Simulation summary

Compound  Space group  Case  Theory  Remark  Result
In-Ga-Sn-O in the amorphous phase, cation composition In:Ga:Sn = 1:1:1  -  -  DD-PBE0  a learned potential made the glass; not checked against measurements  electronic dielectric constant 3.72
nitrogen in place of oxygen in a stack of (010)-oriented monoclinic HfO2 between (110)-oriented molybdenum electrodes with 5.6 additional oxygen atoms per square nanometer  -  interface 1, m-HfO2 side, 4.5 Å from the electrode's surface plane, site bonded to 3 Hf, 9.4×10¹³ /cm²  LAK  one site in one model  number of Bader electrons that the electrode gains from the defect -0.39; Bader charge of the N atom -1.73 e
OH-containing amorphous SiO2 (OH/Si molar ratio 1/6, cell composition Si36O75H6)  -  one H2 molecule, at one cell's bottleneck, in a ring of 10 Si and 10 O atoms, centred 1.65 Å from the nearest atom of the undisturbed glass, closest contact H to H 2.01 Å, at the transition state  r2SCAN+rVV10  the glass is a bond-switching model  Bader charge of the molecule 0.01 e; bond length in the molecule 0.740 Å; largest displacement of an atom of the glass 0.83 Å; strain energy of the glass 0.20 eV
unsupported AlN(110) film (NaCl structure, Fm-3m, 16 cation layers)  -  no adsorbates  one-shot HSE06 on r2SCAN+rVV10 orbitals and geometries  this method missed its lab check; the k-mesh can miss a band edge  ionisation energy (from the bulk band edge, mean of both faces) 6.11 eV
bare Cu(111)  -  tetraisopropoxohafnium adsorbed, 1.48 nm² cell  transition-state theory on optB88-vdW//r2SCAN+rVV10  not checked against measurements  Arrhenius activation energy of molecular desorption (250 °C) 1.67 eV; log10 of the rate constant of molecular desorption in s⁻¹ (150 °C) -0.1; log10 of the rate constant of molecular desorption in s⁻¹ (250 °C) 3.7; log10 of the rate constant of molecular desorption in s⁻¹ (350 °C) 6.2; log10 of the rate constant of molecular desorption in s⁻¹ (450 °C) 8.1
dangling bond on a silicon atom with two Si and one O nearest neighbors, in the vicinity of the interface of the Si(001)/SiO2/HfO2 stack  -  0.5 Å into the Si from interface 4, the lower (001) face of Si against SiO2, total charge 0, reaction: Si-H + HCl → Si-Cl + H2  RPBE  one path at one site in one model; not checked against measurements  forward barrier 0.85 eV; reverse barrier 1.19 eV; reaction energy (final less initial state) -0.33 eV
bixbyite indium oxide  No. 206  tin–oxygen complex (Sn(In)–O(i)), charge +1, on the In site with 6 O at 2.13 to 2.23 Å, atom: Sn with 6 O at 2.02 to 2.15 Å, part of the defect  PBEsol ΔSCF on r2SCAN geometries  such values missed their lab check, which had only other elements  core-level Sn 3d binding-energy shift (relative to Sn on In's site at charge +1) -0.03 eV
ZB GaN containing 8.33% calcium and 8.33% zirconium (cation basis)  -  unstressed, disorder represented by a single Ga40Ca4Zr4N48 quasirandom cell  r2SCAN+rVV10  not checked against measurements  lattice constant a 4.590 Å
amorphous mixed oxide of indium, gallium and zinc in the atomic proportions 10:1:1  -  O atom (bonded to 4 In; 3.39 Å from the defect) (the lower in shift of 2 such) at an O vacancy (charge 0; the missing O was bonded to 3 In; nearest metals In at 1.7 Å, In at 2.1 Å, In at 2.1 Å, In at 3.1 Å and In at 3.6 Å)  r²SCAN  not checked against measurements; a learned potential made the glass; with the core hole its sign may differ  initial-state O 1s binding-energy shift (relative to its element's mean in the defect-free film) -0.33 eV; initial-state O 1s binding-energy shift (relative to the same atom without the defect) 0.00 eV
the reaction MoO2(acac)2* + O* → MoO2(CH3C(O)CC(CH3)O)(acac)* + OH* on Mo(110)  -  acac: acetylacetonate  RPBE//rev-vdW-DF2  this method puts whole depositions too far uphill; close to its periodic image, so may depend on the cell's size  reaction energy (each species adsorbed separately) 1.17 eV
gaseous ZrOI  -  name: iodooxozirconium  ωB97X-D3(BJ)  -  zero-point energy 0.086 eV
a-InGaZnO4 cooled at a rate of 270 × 10¹² K/s  -  Ga atom (bonded to 4 O; 3.65 Å from the defect) at an O vacancy holding one H (charge +1; as H on metal; the missing O was bonded to 2 In and 2 Zn; nearest metals In at 1.9 Å, In at 2.4 Å, Zn at 2.8 Å, Zn at 2.8 Å and Zn at 3.0 Å)  r²SCAN  not checked against measurements; a learned potential made the glass; without the cell's charged background, about 0.2 eV higher per unit of positive charge; with the core hole its sign may differ  initial-state Ga 1s binding-energy shift (relative to its element's mean in the defect-free film) -0.35 eV; initial-state Ga 1s binding-energy shift (relative to the same atom without the defect) 0.13 eV
interstitial H in amorphous In-Ga-Zn oxide (In:Ga:Zn = 2:1:1)  -  charge -1, with H bonded to In at 1.75 Å, In at 2.13 Å, and 2.60 Å from the nearest O  r²SCAN  a learned potential made the glass; this method's wavenumbers just missed their lab check  highest harmonic wavenumber of H 1755 cm-1; Bader charge of H -0.41 e
amorphous SiO2 after drying, with 1.4 free OH/nm² and exposed, strained Si centers  -  F atom (in FXe; bonded to Xe; accepting an H bond from O) of reacted XeF2 (split into FXe (on O) and F (on Si)), areal coverage of 0.69 per square nanometer  r2SCAN ΔSCF on r2SCAN+rVV10 geometries  its lab check passed, but had no case like this; one small patch, and a learned potential made the glass; the surface is metastable, as it has a lower form; other products may be lower  core-level F 1s binding energy (from the vacuum level of the adsorbate-free surface, calibrated to one measured line) 690.22 eV
surface reaction N(CH3)2(ads) + CH3OH(ads) → HN(CH3)2(ads) + CH3O(ads) on W(110)  -  -  harmonic transition-state theory on rev-vdW-DF2  this method missed its lab check on barriers  log10 of the forward rate constant in s⁻¹ (200 °C, per site at unit coverages) 7.8; log10 of the forward rate constant in s⁻¹ (300 °C, per site at unit coverages) 8.7; log10 of the forward rate constant in s⁻¹ (400 °C, per site at unit coverages) 9.3; log10 of the backward rate constant in s⁻¹ (300 °C, per site at unit coverages) 3.3
gaseous Fe(C2Me2)(CO)3  -  name: (2-butyne)tricarbonyliron  binary-encounter-Bethe (BEB) theory on Hartree-Fock orbitals with an ωB97M-V threshold  not checked against measurements; its ionization threshold is unsure; Hartree-Fock's electronic state may differ from DFT's  electron-impact ionization rate coefficient (Maxwellian electrons, kT = 2 eV) 5.4e-16 m³/s; electron-impact ionization rate coefficient (Maxwellian electrons, kT = 3 eV) 3.6e-15 m³/s; electron-impact ionization rate coefficient (Maxwellian electrons, kT = 5 eV) 2.2e-14 m³/s; electron-impact ionization rate coefficient (Maxwellian electrons, kT = 10 eV) 1.2e-13 m³/s